PtNi₃ (space group #166) was studied in r²SCAN, where its density of states within about 0.4 eV of the Fermi level equals 1.136 states/eV per atom, its spin polarisation near the Fermi level equals -72.10 % and its largest spin moment on one atom equals 0.892 μB.